[r2SCAN] Fe8HfMg3 (R3m): density of states at the Fermi level = 0.75 per eV per atom